Sn4GeSiC2 (No. 6), at 4 GPa
functional: r2SCAN
density of electronic states g(E) within roughly 0.2 eV on either side of the Fermi level: 0.193 states/eV per atom

CoRh8 (No. 139), at 8 GPa
functional: LDA (VWN)
density of electronic states g(E) within roughly 0.2 eV on either side of the Fermi level: 1.354 states/eV per atom
spin polarisation of the electronic states near the Fermi level: 2.86 %
maximum atom-resolved spin moment: 0.668 Bohr magnetons

SnNiAu (No. 189)
functional: r2SCAN
density of electronic states g(E) within roughly 0.2 eV on either side of the Fermi level: 0.553 states/eV per atom

Zn4S2SeTe (No. 123)
functional: vdW-DF-cx
density of electronic states g(E) within roughly 0.2 eV on either side of the Fermi level: 0.302 states/eV per atom

VNb3 (No. 63), -2% uniaxial strain along [001]
functional: r2SCAN
density of electronic states g(E) within roughly 0.2 eV on either side of the Fermi level: 1.472 states/eV per atom
strain energy E_s: 3.208 meV atom⁻¹
uniaxial stress (+ tensile, − compressive): -2.757 GPa

Pd7Ta (No. 225)
functional: LDA
density of electronic states g(E) within roughly 0.2 eV on either side of the Fermi level: 0.788 states/eV per atom

Al8W (No. 139), -1% biaxial strain in the (001) plane
functional: HSE06
density of electronic states g(E) within roughly 0.2 eV on either side of the Fermi level: 0.425 states/eV per atom
strain energy E_s: 2.119 meV atom⁻¹
avg. in-plane stress (+ = tension): -2.223 GPa

Rh8V (No. 139)
functional: LDA
density of electronic states g(E) within roughly 0.2 eV on either side of the Fermi level: 1.111 states/eV per atom

Cr2Y2B3 (No. 12), on the lattice of Y2Cr2C3
functional: vdW-DF3-opt1
density of electronic states g(E) within roughly 0.2 eV on either side of the Fermi level: 0.716 states/eV per atom

L21 Fe2MnSi, +2% biaxial strain in the (001) plane
functional: PBEsol
density of electronic states g(E) within roughly 0.2 eV on either side of the Fermi level: 0.837 states/eV per atom
⟨v_F⟩: 1.445 10⁵ m/s
spin polarisation of the electronic states near the Fermi level: 94.88 %
maximum atom-resolved spin moment: 2.387 Bohr magnetons
MCA energy (positive for easy-axis anisotropy): -0.002 meV atom⁻¹
magnetocrystalline anisotropy energy per unit volume (positive values favor an easy axis): -0.025 MJ/m³

Al4Ru5Nb (No. 123)
functional: LDA
density of electronic states g(E) within roughly 0.2 eV on either side of the Fermi level: 0.613 states/eV per atom

NiPb3N2O (No. 123)
functional: PBEsol
density of electronic states g(E) within roughly 0.2 eV on either side of the Fermi level: 0.560 states/eV per atom
spin polarisation of the electronic states near the Fermi level: -17.81 %
maximum atom-resolved spin moment: 0.287 Bohr magnetons

V4Si2CN (P-3m1)
functional: r2SCAN+D3(BJ)-ATM
density of electronic states g(E) within roughly 0.2 eV on either side of the Fermi level: 0.669 states/eV per atom

PdVTa4 (No. 38), +3% uniaxial strain along [100]
functional: LDA
density of electronic states g(E) within roughly 0.2 eV on either side of the Fermi level: 0.972 states/eV per atom

GeSc2Se2Te2 (R-3m)
functional: LDA
density of electronic states g(E) within roughly 0.2 eV on either side of the Fermi level: 0.836 states/eV per atom

PbS (Pm-3m), at 3 GPa
functional: vdW-DF3-opt1
density of electronic states g(E) within roughly 0.2 eV on either side of the Fermi level: 0.343 states/eV per atom
⟨v_F⟩: 5.204 10⁵ m/s